Computed values

optB88-vdW on rev-vdW-DF2 geometries gives an ordered monolayer of the thiol C10H5F17S (R-SH → RS* + ½ H2, R = 1H,1H,2H,2H-perfluorodecyl) on clean Ni(111) single-crystal surface (1-molecule cell, 2.4 molecules/nm²) (remark: not checked against measurements; uncertain by about 0.2 μB) a Δμ_spin of the ferromagnetic slab (coated − uncoated) of -0.7 μB per molecule.
r2SCAN+rVV10 on rev-vdW-DF2 geometries predicts that an ordered monolayer of the thiol C18H38S (R-SH → RS* + ½ H2, R = octadecyl) on clean Co(0001) single-crystal surface (1-molecule cell, 3.81 molecules/nm²) (remark: not checked against measurements; uncertain by about 0.2 μB) has a Δμ_spin of the ferromagnetic slab (coated − uncoated) of 0.1 μB per molecule.